Simulation summary

Calculations on HgCuBiS3 in R3m with r2SCAN+rVV10 yield an E_hull (compound itself excluded from the hull) of 68 meV/atom.
With r2SCAN+rVV10, we obtain for ThSiTe in Cmmm an E_hull (compound itself excluded from the hull) of 87 meV/atom and a density of states at the Fermi energy of 0.11 per eV per atom.
Calculations on Tl2PdNa in P4/mmm with r2SCAN yield an E_hull (compound itself excluded from the hull) of 10 meV/atom and a density of states at the Fermi energy of 0.35 per eV per atom.
With r2SCAN, we obtain for SrPdPtH3 in I4mm an E_hull (compound itself excluded from the hull) of 138 meV/atom and a density of states at the Fermi energy of 0.18 per eV per atom.
With HSE06, we obtain for BaPoO3 in R3c an E_hull (compound itself excluded from the hull) of -41 meV/atom.
Calculations on AgPd2Ra2 in Immm with r2SCAN yield an E_hull (compound itself excluded from the hull) of 28 meV/atom and a density of states at the Fermi energy of 0.36 per eV per atom.
Calculations on NaAsTe2 in R-3m with r2SCAN+rVV10 yield an E_hull (compound itself excluded from the hull) of 43 meV/atom.
With r2SCAN, we obtain for Cs2Nb3Sn5Br in R-3m an E_hull (compound itself excluded from the hull) of 116 meV/atom and a density of states at the Fermi energy of 0.41 per eV per atom.